Calculated properties

| Crystal | Symmetry | Case | Theory | Result |
|---|---|---|---|---|
| cubic ZrRuZnIn | No. 216 | - | MS2 | electronic density of states near the Fermi level (within about 0.2 eV) 0.843 states/eV per atom; Fermi-surface average of v$_{F}$ 3.116 10⁵ m/s |
| orthorhombic Zr$_{4}$CN$_{3}$ | No. 38 | constrained to the Nb$_{4}$CN$_{3}$ lattice | r²SCAN | electronic density of states near the Fermi level (within about 0.2 eV) 0.545 states/eV per atom |
| tetragonal FeCoNi$_{2}$ | No. 123 | (001) biaxial strain, ε = +2% | r2SCAN+SOC | electronic density of states near the Fermi level (within about 0.2 eV) 0.595 states/eV per atom; maximum local spin moment 3.043 μ_B; magnitude of the largest atomic orbital magnetic moment 0.072 μ_B |
| cubic Cu$_{4}$Si | No. 229 | - | r2SCAN+SOC | electronic density of states near the Fermi level (within about 0.2 eV) 0.236 states/eV per atom |
| orthorhombic Hf$_{3}$GeC | No. 63 | - | r2SCAN+rVV10 | electronic density of states near the Fermi level (within about 0.2 eV) 0.445 states/eV per atom |
| cubic NbNi$_{2}$Sn | No. 225 | - | LDA | electronic density of states near the Fermi level (within about 0.2 eV) 0.580 states/eV per atom; Fermi-surface average of v$_{F}$ 4.010 10⁵ m/s |
| hexagonal InSH | No. 187 | - | r²SCAN | electronic density of states near the Fermi level (within about 0.2 eV) 0.264 states/eV per atom; Fermi-surface average of v$_{F}$ 5.219 10⁵ m/s |
| MnCuZn6 | P4/mmm | +2% biaxial strain in the (001) plane | r2SCAN+rVV10 | electronic density of states near the Fermi level (within about 0.2 eV) 0.264 states/eV per atom; maximum local spin moment 3.659 μ_B; average in-plane stress (tensile positive) 1.969 GPa |
| orthorhombic RuN$_{2}$ | No. 58 | [001] axis strained uniaxially by +3% | HSE12s | electronic density of states near the Fermi level (within about 0.2 eV) 0.185 states/eV per atom; strain-induced change in total energy 9.622 meV atom⁻¹; uniaxial stress (tension positive) 11.85 GPa |
| orthorhombic Ag$_{4}$Al$_{3}$ | No. 71 | - | HSE | electronic density of states near the Fermi level (within about 0.2 eV) 0.233 states/eV per atom |
| hexagonal MgPtP | No. 187 | constrained to the MgNiP lattice | LDA | electronic density of states near the Fermi level (within about 0.2 eV) 0.282 states/eV per atom; Fermi-surface average of v$_{F}$ 9.885 10⁵ m/s |
| ScRuGa | P-62m | - | r²SCAN | electronic density of states near the Fermi level (within about 0.2 eV) 0.511 states/eV per atom |
| Sr2Rh3Zn | R-3m | on the lattice of La2Rh3Zn | HSEsol | electronic density of states near the Fermi level (within about 0.2 eV) 0.297 states/eV per atom |
| tetragonal Hf$_{2}$N | No. 141 | - | HSE12s | electronic density of states near the Fermi level (within about 0.2 eV) 0.353 states/eV per atom |
| tetragonal ordered In$_{0.5}$Ga$_{0.5}$Te | No. 123 | - | AM05 | electronic density of states near the Fermi level (within about 0.2 eV) 0.455 states/eV per atom; Fermi-surface average of v$_{F}$ 7.921 10⁵ m/s |
| orthorhombic ordered Co$_{2}$Hf$_{0.5}$Zr$_{0.5}$Si$_{2}$ | No. 65 | - | HSE | electronic density of states near the Fermi level (within about 0.2 eV) 0.293 states/eV per atom |